Q: What does DFT-r2SCAN give for In₅Pd₄La₂ in Fmmm?
A: The formation energy is -0.68 eV per atom.

Task: estimate the DFT-r2SCAN result for BeTlB₃O₆ in Pna2₁.
Answer: nearest neighbours (B–O) 1.33 Å, nearest neighbours (Be–O) 1.60 Å and nearest neighbours (Tl–O) 2.62 Å

Q: What does DFT-r2SCAN give for SnGeMoO₆ in P4₂nm?
A: The energy above hull is 84 meV/atom, the cohesive energy is 5.16 eV/atom, the density is 6.46 g/cm³ and the formation energy with spin-orbit coupling is -1.845 eV/atom.

Task: estimate the r²SCAN+rVV10 result for SnS in Fddd.
Answer: field gradient Vzz (Sn) -12.5 ×10²¹ V/m², field gradient's asymmetry (Sn) 0.52, field gradient Vzz (S) -0.69 ×10²¹ V/m², field gradient's asymmetry (S) 0.09, quadrupole coupling size (S) 1.16 MHz and highest NQR line (S) 0.579 MHz